First-principles data

TASK on r2SCAN geometries predicts that GaN (P63mc) with Zr on 1.39% of the Ga sites (6.1×10²⁰ cm⁻³) (periodic array of neutral dopants, at the undoped r2SCAN lattice, no spin-orbit coupling) (remark: not checked against measurements) has an Ev(doped) − Ev(undoped) for the lowest sublevel of the split edge of -0.386 eV, a SW of the lowest VBM sublevel of 8 %, an energy shift upon doping of the second-lowest component of the split valence band maximum of -0.017 eV and a share of the valence-band-edge spectral weight in the second-lowest split level of 89 %.
LAK on r2SCAN geometries predicts that AlN (P63mc) with Te on 2.78% of the N sites (1.3×10²¹ cm⁻³) (periodic array of neutral dopants, at the undoped r2SCAN lattice, site symmetry m, no spin-orbit coupling) (remark: not checked against measurements; the valence band edge is ill-defined) has a ΔE_VBM (doped − undoped, lowest sublevel, minority spin) of -0.239 eV, a lowest Ev sublevel spectral weight (minority spin) of 63 %, a change in energy with doping of the next-to-lowest level split from the top of the valence band, for minority spin of 0.537 eV and a minority-spin spectral weight of the second-lowest level of the split valence band edge of 30 %.
HSE06 on r2SCAN geometries gives AlP (F-43m) with Ge on 3.12% of the P sites (7.6×10²⁰ cm⁻³) (periodic array of neutral dopants, at the undoped r2SCAN lattice, site symmetry -43m, no spin-orbit coupling) (remark: not checked against measurements; another form is close in energy, and other methods may prefer it; its carriers are neither clearly free nor bound; the valence band edge is ill-defined) a ΔE_VBM (doped − undoped, lowest sublevel, minority spin) of -0.229 eV, a lowest Ev sublevel spectral weight (minority spin) of 54 %, a change in energy with doping of the next-to-lowest level split from the top of the valence band, for minority spin of 0.531 eV and a minority-spin spectral weight of the second-lowest level of the split valence band edge of 45 %.
TASK on r2SCAN geometries gives crystalline silicon (Fd-3m) with 3.9×10²⁰ cm⁻³ of indium impurities occupying 0.781% of the lattice sites (neutral dopants in a periodic supercell, undoped r2SCAN lattice parameters, without SOC) (remark: not checked against measurements) an Ev(doped) − Ev(undoped) for the lowest sublevel of the split edge of -0.427 eV, a SW of the lowest VBM sublevel of 18 %, an energy shift upon doping of the second-lowest component of the split valence band maximum of 0.150 eV and a share of the valence-band-edge spectral weight in the second-lowest split level of 81 %.